DFT results

Compound & Case & Method & Remark & g(EF) for cation layer 13 [per eV per cation] & g(EF) for cation layer 14 [per eV per cation] & g(EF) for cation layer 15 [per eV per cation] & g(EF) for cation layer 16 [per eV per cation] \\
\hline
metal-ferroelectric-metal stack of (001)-oriented P4mm PbZr₀.₅Ti₀.₅O₃ and Ir(001) electrodes at zero bias & 16 cation planes thick, ending in (Zr,Ti)O2 below and PbO above, ordered alloy, fcc Ir strained to fit the film, abrupt single-domain model, polarized toward the top interface, planes counted from the interface that the polarization points away from & r²SCAN+rVV10 & not checked against measurements & 0.00083 & 0.0026 & 0.019 & 0.12 \\